BeH2 in I-42d, -2.4% uniaxial strain along [100] | DFT (LDA) | calculated VBM–CBM gap: 4.28 eV
RbScSe2 in R-3m | DD-r²SCANH | calculated VBM–CBM gap: 2.86 eV
K2SeCl4 in I4/mmm, on the lattice of K2TeCl4 | PBE0 | calculated VBM–CBM gap: 4.22 eV
ordered In0.25Al0.75Sb in P-43m, cubic, at 2 GPa | evGW0@r²SCAN | calculated VBM–CBM gap: 1.54 eV
ordered Cd0.8Hg0.2Se0.4Te0.6 in R3m, rhombohedral | hybrid DFT (HSE06) | calculated VBM–CBM gap: 0.72 eV
TaZrSi in Fmmm, orthorhombic | hybrid DFT (HSE06) | calculated VBM–CBM gap: 0.00 eV
MoYN3 in Ama2, orthorhombic | HSEsol | calculated VBM–CBM gap: 1.95 eV
In3Hg3As2PSe3 in Cm, monoclinic | HSEsol | calculated VBM–CBM gap: 0.34 eV